According to Boltzmann equation in r2SCAN, with Be's mass set to 65.4, tetragonal beryllium platinum telluride Be5PtTe6 (P4_2/mmc, no. 131) (temperature: 300, mass of: Be, mass: 65.4) has a share of the lattice thermal conductivity that is tunnelling between modes at 300 K by the Boltzmann equation in r2SCAN, with one element's mass changed of 1.23 %, a share of the heat-carrying phonons' scattering that is by four-phonon collisions at 300 K by the Boltzmann equation in r2SCAN, with one element's mass changed of 7.8 %, a free path beyond which half of the heat is carried at 300 K by the Boltzmann equation in r2SCAN, with one element's mass changed of 79.6 nm, a lattice thermal conductivity along a at 300 K by the Boltzmann equation in r2SCAN, with one element's mass changed of 21.60 W/(m K), a lattice thermal conductivity along b at 300 K by the Boltzmann equation in r2SCAN, with one element's mass changed of 21.60 W/(m K) and a lattice thermal conductivity along c at 300 K by the Boltzmann equation in r2SCAN, with one element's mass changed of 6.99 W/(m K).